First-principles data

beta-gallia, complex of Zr substituting for Ga and Be substituting for Ga (Zr_Ga–Be_Ga), defect charge 0, Ga_4c and Ga_6c sites, C1 point symmetry by HSE06 at r2SCAN's lattice => interatomic distance d_Be–O from the defect Be, averaged over 2 adjacent O atoms 1.650 Å